We ran r2SCAN+rVV10 on Cu_2 on TiN(111):F, with F in all sites of the next N layer (most stable structure that is 3D or stands on the surface) (remark: an idealized termination) and found that its min. d(Cu–Cu), intracluster is 2.18 Å, its nearest-neighbor distance to a surface F atom is 2.04 Å, its net Bader charge of the cluster is 0.10 e, its cluster-projected net spin moment, Hirshfeld scheme is 0.0 μB and its E_adh, frozen free-cluster reference (positive = bound) is 0.53 eV.
We ran r2SCAN+rVV10 on a 4-atom Cu cluster on bare Si0.5Ge0.5(100), with buckled dimers (p(2×2)) (most stable structure that is 3D or stands on the surface) (remark: an atom lies within the surface) and found that its min. d(Cu–Cu), intracluster is 2.38 Å, its nearest-neighbor distance to a surface Si atom is 2.28 Å, its net Bader charge of the cluster is 0.05 e, its cluster-projected net spin moment, Hirshfeld scheme is 0.0 μB and its E_adh, frozen free-cluster reference (positive = bound) is 8.45 eV.